Computed values

[DFT (r2SCAN)] orthorhombic PSY [Pnma, orthorhombic], at T = 600 K: cubic-to-harmonic force ratio in percent at classical thermal displacements = 24, percent 4-phonon contribution to τ⁻¹ of heat-carrying phonons = 9, wave-like tunneling share of κL in percent = 9